Calculations on Nb3Cr in P4/mmm with SevenNet-l3i5 (machine-learned potential) yield a V/N of 16.9 Å³ per atom.
With HSE06+BSE, we obtain for PSeF3 in Pmn2_1, no. 31 (at 8 GPa) an exciton binding energy (lowest direct state) of 1.398 eV, an energy of the first bright exciton of 3.523 eV and a n_BSE(589 nm) of 1.841.
Calculations on LiKSeO4 in I-4m2, no. 119 with r2SCAN meta-GGA (remark: doubtful: a missing or small moment may come from starting with too little spin, or none) yield a total energy with respect to the F-43m-ordered phase of 731.9 meV/atom.
Calculations on PbGe3Te4 in R-3m, no. 166 with DFT-LDA (remark: doubtful: it includes the strain energy of another functional's geometry) yield an E_f of -0.15 eV per atom.